Computed values

Zn2GeSiN4 (space group I-4); DFT (r2SCAN); highest linear electro-optical (Pockels) coefficient 0.52 pm/V; maximum n³r 6.13 pm/V; maximum electro-optic figure of merit n³r/ε (ε along the field) 0.64 pm/V
rock-salt CaSe (space group Fm-3m); r²SCAN+rVV10; mean onsite force constant of the calcium atoms 81 N/m; mean onsite force constant of the selenium atoms 87 N/m
NiRbCl3 (space group P6_3/mmc), T/K = 300; r²SCAN+U; lattice contribution to the thermal conductivity along a within one grain of size 100 nm 0.39 W m⁻¹ K⁻¹; κL ∥ b (within one 100 nm grain) 0.39 W m⁻¹ K⁻¹; κL along c in a single 100 nm grain 3.0 W m⁻¹ K⁻¹
tetragonal Nb3Si, T/K = 600; DFT (r2SCAN) (remark: metallic, and in good metals electrons carry most of the heat; by PBEsol, their part is 6.6 W/(m K) at 300 K; the lattice part leaves out scattering by electrons, so may be too high); lattice contribution to the thermal conductivity parallel to a 5.0 W m⁻¹ K⁻¹; κph ∥ b 5.0 W m⁻¹ K⁻¹; lattice thermal conductivity κl in the c direction 5.5 W m⁻¹ K⁻¹
lacroixite (NaAlPO4F); DFT (r2SCAN); formation energy -2.94 eV/atom
α-Zr2O9P2 (space group C2/m); DFT (r2SCAN); largest phonon frequency in the Brillouin zone 1255 cm^-1; zone-center wavenumber νLO of the highest longitudinal mode 1255 cm^-1; DOS-weighted average phonon frequency ωav 484 cm^-1; first-moment Debye temperature 928 K; largest gap in the phonon spectrum 243 cm^-1; zero-point energy (ZPE) 90.0 meV per atom
LaAs2 (space group P2_1/c); r²SCAN+rVV10 (remark: without LO-TO splitting); highest Γ-point phonon frequency 231 cm^-1
VScSbO6 (space group C2/c); r²SCAN+U; per-axis rms displacement of Sc atoms from equilibrium at 0 K 0.043 Å; per-axis rms displacement of V atoms from equilibrium at 0 K 0.038 Å; per-axis rms displacement of Sb atoms from equilibrium at 0 K 0.030 Å; per-axis rms displacement of O atoms from equilibrium at 0 K 0.053 Å